DFT results

Task: estimate the r²SCAN+rVV10 result for one Cr atom on unsupported 1H-MoS2 monolayer at 6% biaxial tensile strain with a closest pair of S vacancies split between the two faces (transition state for permeation through the layer).
Answer: distance of the atom from the monolayer mid-plane 0.00 Å, Bader charge on the Cr atom 0.32 e, Hirshfeld magnetic moment of Cr 3.45 μ_B, net magnetic moment (spin) 0.0 μ_B, shortest Cr–Mo interatomic distance 2.47 Å and deformation energy of the sheet 0.68 eV

Task: estimate the r²SCAN+rVV10 result for lone zirconium atom on a free-standing one-layer 1T-PtSe2 membrane with two Se vacancies, one in each face and as near each other as possible (where the atom settles on the sheet) (remark: this method missed its lab check).
Answer: distance of the atom from the monolayer mid-plane 1.28 Å

Task: estimate the r²SCAN+rVV10 result for one Ta atom adsorbed on 2% biaxially tensile-strained free-standing pristine monolayer 1H-WSe2 (where the atom settles on the sheet) (remark: this method missed its lab check).
Answer: distance of the atom from the monolayer mid-plane 3.16 Å

Task: estimate the r²SCAN+rVV10 result for one Mo atom on free-standing monolayer 1H-MoS2 with two neighbouring empty S columns (at the transition state for passing through).
Answer: distance of the atom from the monolayer mid-plane 0.43 Å, Bader charge on the Mo atom 0.77 e and Hirshfeld magnetic moment of Mo 0.10 μ_B

Q: What does r²SCAN+rVV10 give for one Nb atom on free-standing pristine monolayer 1T-HfSe2 (where it lands) (remark: this method missed its lab check)?
A: The distance of the atom from the monolayer mid-plane is 2.34 Å.

Task: estimate the r²SCAN+rVV10 result for lone zirconium atom on a free-standing one-layer 1T-TiS2 membrane with two S vacancies, one in each face and as near each other as possible (where the atom settles on the sheet) (remark: this method missed its lab check).
Answer: distance of the atom from the monolayer mid-plane 2.14 Å

Q: What does r²SCAN+rVV10 give for lone strontium atom on a free-standing one-layer 1T-HfSe2 membrane with two Se vacancies, one in each face and as near each other as possible (transition state for permeation through the layer)?
A: The distance of the atom from the monolayer mid-plane is 1.59 Å, the Bader charge on the Sr atom is 1.46 e, the shortest Sr–Se interatomic distance is 3.13 Å, the shortest Sr–Hf interatomic distance is 3.49 Å and the deformation energy of the sheet is 2.43 eV.

Q: What does r²SCAN+rVV10 give for lone rhenium atom on a free-standing one-layer 1T-PtSe2 membrane with two Se vacancies, one in each face and as near each other as possible (transition state for permeation through the layer)?
A: The distance of the atom from the monolayer mid-plane is 1.23 Å, the Bader charge on the Re atom is 0.83 e, the Hirshfeld magnetic moment of Re is 2.62 μ_B, the net magnetic moment (spin) is 3 μ_B, the shortest Re–Pt interatomic distance is 2.45 Å and the shortest Re–Se interatomic distance is 2.63 Å.